Calculated properties

pristine TiN(100), reaction Ru(chd)(CO)3 → C9H7O3Ru* + H* (by C-H scission, on the surface's metal atoms; Ru(chd)(CO)3 = tricarbonyl(1,3-cyclohexadiene)ruthenium) at a full inhibitor layer of acetylacetone (enol) (bound by Hacac → C5H7O2* + ½ H2; 3.4 per nm²), less one molecule per cell,, cell footprint 1.78 nm² by r2SCAN+rVV10 (remark: not checked against measurements; from a constrained structure, not a true saddle; its electronic state is in doubt) -> activation energy from the adsorbed state 1.95 eV
Si(001)-(2×1):H, reaction SiH3(g) + H* → SiH4(g) (abstraction by a radical) at a surface Si atom, cell cross-section 2.36 nm² parallel to the surface by HSE06-D3(BJ)//r2SCAN+rVV10 (remark: r2SCAN+rVV10 missed its lab check on barriers; a barrierless path may exist) -> activation barrier relative to the adsorbed state 0.08 eV, energy of the transition state above the separated reactants -0.26 eV, ΔE‡_rev (adsorbed products) 0.62 eV, energetic span δE, max(E<sub>j</sub> − E<sub>i</sub>) with state j after state i, desorption included 0.34 eV